{"compound": "Na4PdPtSe4", "space_group": "Cm, monoclinic", "method": "PBEsol", "remark": "doubtful", "mean high-frequency relative permittivity": 8.224, "static refractive index n(0) averaged over directions": 2.868}
{"compound": "MgSeTe4Zn4", "space_group": "R3m, rhombohedral", "method": "r²SCAN+D4", "remark": "doubtful", "mean high-frequency relative permittivity": 7.001, "static refractive index n(0) averaged over directions": 2.646}
{"compound": "ilmenite CdO3Sn", "system": "+1.5% uniaxial strain along [11-20], other dimensions held", "method": "PBEsol", "remark": "doubtful", "mean high-frequency relative permittivity": 5.098, "static refractive index n(0) averaged over directions": 2.258}
{"compound": "CaIn2O4", "space_group": "P21/m, monoclinic", "method": "PBEsol", "mean high-frequency relative permittivity": 4.195, "static refractive index n(0) averaged over directions": 2.048}
{"compound": "SrLaAuSTe2", "space_group": "Cmcm", "system": "+1.6% biaxial strain in the (001) plane, other dimensions held", "method": "r2SCAN", "remark": "doubtful", "mean high-frequency relative permittivity": 8.163, "static refractive index n(0) averaged over directions": 2.857}
{"compound": "Bi3Cs3SSe5", "space_group": "Cm, monoclinic", "method": "r²SCAN+D4", "mean high-frequency relative permittivity": 7.849, "static refractive index n(0) averaged over directions": 2.802}
{"compound": "Mg2O4Si", "space_group": "P-3m1, trigonal", "observed": "Mg2O4Si (forsterite, Pnma): refractive index 1.63 (at 589 nm, single value), size of the birefringence 0.035 (at 589 nm, gamma minus alpha)", "method": "AM05", "mean high-frequency relative permittivity": 2.812, "static refractive index n(0) averaged over directions": 1.677, "birefringence n_∥ − n_⊥ relative to the optic axis": 0.025}
{"compound": "Mg2SnGeAs3P", "space_group": "P1", "method": "r2SCAN", "mean high-frequency relative permittivity": 9.462, "static refractive index n(0) averaged over directions": 3.076}